First-principles data

[DFT-PBEsol] low-cristobalite SiO₂(101) (single-silanol coverage: 4.9 nm⁻²), band of the O-H stretch of weakly hydrogen-bonded OH bonded to Si (the lower in wavenumber of 2 such; 2 modes per cell) at the reacting site before the step O-H* + SiPh(OMe)3 → O-SiPh(OMe)2* + MeOH, 1.6 nm² cell (remark: not checked against measurements): IR intensity per cell with the field normal to the surface = 30 km/mol